Computed values

With r2SCAN, with independent particles, we obtain for GaHo (Cmcm) (gap: HSE06, wavelength: 300, period: 100, width: 30, height: 150) a Re(ñ) of the film at 300 nm of 2.38 and an imaginary part of the film's refractive index at 300 nm of 1.79.